Simulation summary

Hf11Ru (Immm, no. 71) by GGA-PBEsol -> volume 21 Å³ per atom
Sr2RhCoSi2 (P-4m2, no. 115) by HSE (remark: doubtful: it includes the strain energy of another functional's geometry) -> formation energy -0.6 eV per atom